HSE predicts that Sc$_5$SiSe$_2$S$_2$ (C2/m) has a DOS near E$_F$ (about ±0.4 eV) of 0.358 states/eV per atom and a ΔE$_{mix}$ vs. I4/m Sc$_5$SiSe$_4$ and I4/m Sc$_5$SiS$_4$ of 10.15 meV/atom.

HSE predicts that Sb replacing Ge in Mg$_2$YCu$_2$Ge$_2$ (R$\bar{3}$m) (substituted fraction x = 1/8) has a DOS near E$_F$ (about ±0.4 eV) of 0.189 states/eV per atom.